Calculated properties

HfAgSn (No. 189) was studied in rSCAN, where its mean density of states in a window of roughly ±0.2 eV centred on E_F equals 0.757 states/eV per atom.
Si5CGe4 (No. 160) was studied in GFN1-xTB (tight binding), where its mean density of states in a window of roughly ±0.2 eV centred on E_F equals 0.063 states/eV per atom.
Within rVV10, Co2NiIn (No. 139) (biaxially strained by +1.2% in the (001) plane) is found to have a mean density of states in a window of roughly ±0.2 eV centred on E_F of 1.337 states/eV per atom, an average v_F of 2.183 10⁵ m/s, a spin polarisation of the electronic states near the Fermi level of -73.48 %, a largest local magnetic moment (spin contribution) of 1.391 μB, a strain-induced change in total energy of 1.681 meV atom⁻¹ and an average in-plane stress (tensile positive) of 1.556 GPa.
W2IrPt (No. 25) was studied in DFT (LDA), where its mean density of states in a window of roughly ±0.2 eV centred on E_F equals 0.493 states/eV per atom and its average v_F equals 5.402 10⁵ m/s.